Calculated properties

compound	symmetry	system	method	remark	result
wurtzite AlN	-	complex formed by a Li substitutional on Al and a Si substitutional on Al (LiAl–SiAl), charge 0, spin 1/2, about C1 symmetry, nucleus: Li with 4 N at 1.93 to 2.36 Å, part of the defect, 2.36 Å from the atom with the most spin	r²SCAN on HSE06 geometries	-	isotropic ⁷Li hyperfine coupling a -6.80 MHz; axial ⁷Li hyperfine coupling b (A∥ = a + 2b) 2.30 MHz; quadrupole coupling eQVzz/h of ⁷Li -0.38 MHz; net spin on the atom (in its Voronoi cell) 0.018 electrons
wurtzite GaN	P6<sub>3</sub>mc	complex formed by a Li substitutional on Ga and a S substitutional on N (LiGa–SN), charge +1, spin 1, about Cs symmetry, nucleus: Li with 3 N at 1.88 to 2.13 Å, 1 S at 2.29 Å and 1 Ga at 2.69 Å, part of the defect, 2.12 Å from the atom with the most spin	PBEsol on HSE06 geometries	rough, as it's sensitive to the k-mesh	isotropic ⁷Li hyperfine coupling a 1.54 MHz; axial ⁷Li hyperfine coupling b (A∥ = a + 2b) 1.22 MHz